Calculated properties

formula & symmetry & case & functional & remark & result & lab value \\
\hline
monoclinic Cr$_{2}$Ta$_{2}$C$_{3}$ & C2/m & (001) face, slab thickness = 9.7 Å & HISS & doubtful & work function 3.91 eV & - \\
CrB-type ScSi & - & beryllium-on-silicon substitution, x_Be = 5% & HSE06 & - & density of states within about 0.4 eV of the Fermi level 0.398 states/eV per atom & - \\
triclinic Bi$_{4}$Sb$_{2}$S$_{2}$Te$_{7}$ & P1 & free-standing 2D crystal, 2L & HSE06+D3(BJ) & - & calculated band gap 0.81 eV & - \\
rhombohedral CuS$_{2}$ & R-3m & neutral missing copper atom, Cu-rich environment, 24 atoms per supercell & r2SCAN & - & defect formation energy 0.79 eV & - \\
scheelite-type CaMoO$_{4}$ & - & tantalum-on-molybdenum substitution, sublattice concentration 1/8 & PBEsol & - & substitution energy 0.00 eV & - \\
Au8Al3 & R-3c & Ge substituting for Al (site 3 of 3), 1 in 12 & r2SCAN & - & lattice constant a 7.792 Å; lattice constant c 42.33 Å; mean distance from the doped site to its 10 nearest neighbours 2.837 Å; change in volume per atom 0.642 % & - \\
cubic TaMo$_{3}$ & Fm-3m & (110) face, slab thickness = 8.9 Å & PBEsol & - & calculated band gap 0.00 eV & - \\
IrPd3Ni4Si8 & Cm & neutral C interstitial, 32-atom cell & HISS & - & density of states within about 0.4 eV of the Fermi level 0.194 states/eV per atom & - \\
tetragonal Lu$_{2}$Ni$_{2}$In & P4/mbm & (100) face, slab thickness = 3.6 Å & r2SCAN+SOC & - & work function 3.02 eV & - \\
Y3HfNi8 & R3m & neutral Y vacancy (next to 3 Hf, 12 Ni and 1 Y), 36-atom cell & WC & - & density of states within about 0.4 eV of the Fermi level 0.812 states/eV per atom & - \\
NbW2Pt2Si6 & Cm & - & PET-OMAD-S (machine-learned potential) & - & elastic Debye temperature 364.4 K & - \\
karrooite (MgTi$_{2}$O$_{5}$) & Cmcm & - & HSE06 & - & calculated widest gap near the Fermi level 4.481 eV; calculated gap between filled and empty levels 4.481 eV & band gap = 3.4 eV (pseudobrookite) \\